Computed values

Within DFT-PBEsol, a neutral arsenic antisite on the magnesium site in tetragonal cesium magnesium zinc arsenide CsMg2Zn2As3 (space group P-4m2, No. 115) (32-atom simulation cell, with respect to the elemental phases) (remark: doubtful) is found to have an energy of formation of 2.37 eV.

The (110) surface of tetragonal Y-Rh-In compound Y3Rh2In (space group P4/mmm, No. 123) (film 4.8 angstroms in thickness) was studied in DFT-r2SCAN, where its calculated energy band gap equals 0.00 eV.

Within PET-OMat-S (machine-learned potential), hexagonal Mg-La-Au-In compound Mg3La3AuIn2 (space group P-62m, No. 189) (remark: without LO-TO splitting) is found to have a maximum zone-center phonon frequency (no LO-TO splitting) of 228 1/cm.

The (110) surface of LiScAuAl (space group F-43m) (4.5 Å film) was studied in N12-SX, where its calculated smallest valence-to-conduction band gap at the same k-point equals 0.230 eV.

Substitutional silicon on the oxygen site (6-fold site) in hexagonal lanthanum oxide (space group P-3m1, No. 164) (5.56% Si-doped) was studied in DFT-HSE06, where its calculated occupied-unoccupied gap equals 0.671 eV, its net magnetic moment of the simulation cell (spin only) equals 2 μB and its largest local spin magnetic moment μ_spin equals 0.489 μB.

The (110) surface of tetragonal lanthanum zinc silicide LaZnSi (space group I4_1md, No. 109) (film 4.5 angstroms in thickness) was studied in DFT-HSE06 (remark: doubtful: it includes the strain energy of another functional's geometry), where its surface energy γ equals 1.16 J m⁻².

Within PET-MAD-S 1.6+D3(BJ) (machine-learned potential), a sheet of V2O5 (space group C2/m) (1 layer) is found to have a cleaving energy of 0.44 J m⁻².

A neutral germanium vacancy defect in orthorhombic Sn2GeSi (space group Ama2, No. 40) (32-atom supercell) was studied in DFT-r2SCAN, where its DOS within ~0.4 eV of EF equals 0.161 states/eV per atom.